First-principles data

Crystal & Symmetry & Case & Theory & Remark & E$_f$ [eV atom⁻¹] \\
\hline
Ti4GeBCP & P-6m2 & 2 + 2 superlattice & DFT (PBEsol) & - & -0.85 \\
ScRuGa & Imma & - & r2SCAN+rVV10 & - & -0.64 \\
MgYCuAs$_2$ & P3m1 & - & MS-B86bl & - & -0.86 \\
ordered PbCd$_{0.5}$Hg$_{0.5}$S$_{1.5}$Se$_{0.5}$ & R3m & 1 + 1 superlattice & DFT (r2SCAN) & - & -0.51 \\
Co3Pt & I4/mmm & - & hybrid DFT (HSE06) & doubtful: it includes the strain energy of another functional's geometry & -0.18 \\
Sc2Hf4AsP & C2/m & 2 + 2 superlattice & SevenNet-l3i5 (machine-learned potential) & - & -0.73 \\
Ta$_3$Ga & Cmcm & - & DFT (PBEsol) & - & -0.15 \\
VRu$_2$Zn & Fm$\bar{3}$m & - & AM05 & doubtful: it includes the strain energy of another functional's geometry & -0.19 \\